First-principles data

formula, space group, theory, remark, mixing enthalpy with respect to C2/c Ag2In and C2/c Cu2In [meV atom⁻¹]
AgCuIn, No. 9, MS0, doubtful: the cell and its end members may not have kept one structure, 16.54
AgCu3In2, No. 1, r2SCAN, doubtful: the cell and its end members may not have kept one structure, -1.356